DFT results

hybrid DFT (HSE06) run on zinc-blende gallium monoarsenide in F-43m, complex of Be substituting for Ga and Zn substituting for Ga (remark: shallow levels aren't counted) finished: equilibrium charge state over the whole gap = -2 e
hybrid DFT (HSE06) run on indium gallium zinc oxide in P2/m, complex of Si substituting for Ga and Sn substituting for Ga, ordered alloy phase (remark: shallow levels aren't counted) finished: equilibrium charge state over the whole gap = 2 e
hybrid DFT (HSE06) run on diamond-cubic germanium, complex of As on a lattice site and Si on a lattice site (remark: shallow levels aren't counted) finished: equilibrium charge state over the whole gap = 1 e